DFT results

Calculations on a P_O center in monoclinic HfO2 (charge 0, spin 1/2, on the O site with 3 Hf at a mean 2.08 Å, about C1 symmetry, nucleus: O with 3 Hf at 2.06 to 2.15 Å, 3.12 Å from the atom with the most spin) with r2SCAN on HSE06 geometries (remark: this charge is never the stable one; in a test radical the isotropic part was over 25% off the all-electron value) yield an isotropic ¹⁷O hyperfine coupling a of -10.4 MHz and an axial ¹⁷O hyperfine coupling b (A∥ = a + 2b) of -3.36 MHz.
With r2SCAN on HSE06 geometries, we obtain for Hf on Si's site next to a vacancy of O in alpha-quartz SiO2 (space group P3221) (charge +1, spin 1/2, about C1 symmetry, nucleus: O with 1 Si at 1.62 Å and 1 Hf at 1.88 Å, 4.02 Å from the atom with the most spin) (remark: this charge is never the stable one; in a test radical the isotropic part was over 25% off the all-electron value) an isotropic ¹⁷O hyperfine coupling a of -3.85 MHz and an axial ¹⁷O hyperfine coupling b (A∥ = a + 2b) of -0.47 MHz.